First-principles data

At the DFT (PBEsol) level, LuScB2O6 (R-3) (-1% uniaxial strain along [0001]) shows a lowest optical phonon frequency at Γ (imaginary shown as negative) of 125.2 1/cm.
According to mBEEF, tetragonal ordered Sn₀.₂Si₀.₈C (I-4m2) has a cell volume per atom of 11 A^3/atom.
At the MS0 level, tetragonal indium gallium aluminum phosphide InGaAl₂P₄ (P-42m) shows a calculated energy gap of 2.1 eV.
At the DFT (r2SCAN) level, rhombohedral iron aluminum gallium oxide Fe₂AlGa₃O₈ (R-3m) (remark: not the ground state; doubtful: the run may have ended in a false, metastable or unconverged electronic or spin state) shows a lowest optical phonon frequency at Γ (imaginary shown as negative) of -348.1 1/cm.
According to SOGGA11-X, monoclinic SrGeNb₂O₈ (C2/m) ((001) in-plane biaxial strain of -3%) has a calculated lowest direct band-gap energy E_dir of 8.046 eV.
At the DFT-LDA level, trigonal potassium magnesium bismuth chloride KMgBiCl₆ (P312) shows a calculated lowest direct band-gap energy E_dir of 3.862 eV.
At the rVV10 level, Ta2NbIr (Fm-3m) shows a lowest optical phonon frequency at Γ (imaginary shown as negative) of 141.2 1/cm.
According to DFT (r2SCAN), orthorhombic ordered In₀.₅Ga₀.₅S (Pmn2₁) has a lowest optical phonon frequency at Γ (imaginary shown as negative) of 52.98 1/cm, a lattice thermal conductivity at 300 K, averaged over x, y and z of 6.707 W/(m K) and a κl,avg (300 K, no isotope scattering) of 6.748 W/(m K).
At the r²SCAN+SOC level, rhombohedral cesium silver antimonide Cs₃Ag₃Sb₂ (R-3m) shows a calculated lowest direct band-gap energy E_dir of 1.701 eV.
According to BLYP, CaCuO2 (P4/mmm) has a ΔEf of -2.0 eV atom⁻¹.
At the DFT (PBEsol) level, triclinic BeCdGeS₃O (P1) shows a direction-averaged optical dielectric constant of 5.952 and a zero-frequency electronic refractive index (directional average) of 2.440.
According to SCAN, tetragonal In₂CS (P-4m2) has a cell volume per atom of 21 A^3/atom.